First-principles data

Within LAK on r2SCAN geometries, an H atom (neighbours In at 1.87 Å (which has 4 O), In at 1.90 Å (4 O); nearest O at 2.68 and 2.70 Å) at an O vacancy holding one H (charge +1; as H on metal; the missing O was bonded to 2 In and 1 Ga; nearest metals In at 2.0 Å, Ga at 2.0 Å, In at 2.1 Å, Ga at 3.0 Å and In at 3.5 Å) in a-InGaZnO4 (low density, 5.24 g/cc) (remark: such values missed their lab check, which had only other elements; a learned potential made the glass) is found to have a C_Q (e²qQ/h) of ²H of 0.062 MHz and an asymmetry parameter η of the electric field gradient tensor of 0.28.
Within RPBE, Cl on Al's site in OsAl (Pm-3m) (remark: not checked against measurements) is found to have a ΔEf relative to the most stable Cl site (Os-rich limit set by E_f = 0 for a native defect) of 0.05 eV, a ΔEf relative to the most stable Cl site (Al-rich limit set by E_f = 0 for a native defect) of 2.01 eV and a formation energy relative to the most stable Cl site, at the midpoint of the chemical potential range of 1.03 eV.
The complex formed by boron on the silicon site and arsenic on the silicon site (B_{Si}–As_{Si}) in α-quartz SiO2 (P3221, #154) (charge -1, spin 1/2, about C1 symmetry, nucleus: Si with 4 O at 1.60 to 1.63 Å, 3.19 Å from the atom with the most spin) was studied in HSE06 (remark: this charge is never the stable one), where its net spin within the atom's Voronoi cell equals 0.007 electrons, its local s-channel spin population (PAW-sphere projection) equals 0.001 electrons, its local p-channel spin population (PAW-sphere projection) equals 0.003 electrons and its Nd↑ − Nd↓ in the atom's PAW sphere equals 0.004 electrons.
Within r2SCAN ΔSCF on r2SCAN+rVV10 geometries, a Si atom (bonded to 2 N and 2 C) of intact adsorbed SiMe2(NMe2)2 on bare Mo(110) slab (θ = 0.89 nm⁻²) (remark: not checked against measurements; at best metastable, as a reacted form is lower) is found to have an initial-state part of the Si 2p3/2 shift (relative to Si bonded to 2 N and 2 C in gaseous SiMe2(NMe2)2, after adding the adsorbate-free surface's work function) of 2.81 eV.
A Si atom (in SiH3; bonded to 3 H, and to O of the surface) of reacted SiH4 (split into SiH3 (on Al and O) and H (on Al)) on clean α-Al2O3(0001) surface (θ = 0.73 nm⁻²) was studied in r2SCAN+rVV10 (remark: other products may be lower), where its minimum bond distance r_min(Si–H) equals 1.47 angstrom, its longest Si–H bond length equals 1.61 angstrom, its adsorbate–surface Si–O bond length equals 1.70 angstrom and its height z (z = 0 at the top heavy atom of the adsorbate-free surface) equals 1.8 angstrom.
Within PW6B95-D3(BJ)//ωB97X-D3(BJ), the product complex of the gas-phase reaction RuCp2 + Si(NH2)4 → Ru(NHSi(NH2)3)Cp + CpH (singlet; second reactant: a molecular model of an amino group; surface modeled: silicon nitride) (remark: not checked against measurements) is found to have a H − H(separated reactants) at 298 K of 165.8 kJ mol⁻¹.
Within rev-vdW-DF2//r2SCAN+rVV10, HfCl4 adsorbed on a full inhibitor layer of diethyl disulfide (bound by Et2S2 → 2 C2H5S*; 2.5 per nm²) on bare Ru(0001) (1.57 nm² cell) (remark: not checked against measurements; it binds more strongly between the inhibitors; the inhibitors move aside, over an unknown barrier) is found to have a molecular adsorption energy (negative if bound) of -0.43 eV.
the isolated neutral Se–Cd diatomic system (lowest-energy electronic solution found, vs. two non-interacting atoms) was studied in scalar-relativistic CCSD(T) (remark: not checked against measurements), where its interatomic potential at 2.4 Å equals -0.732 eV.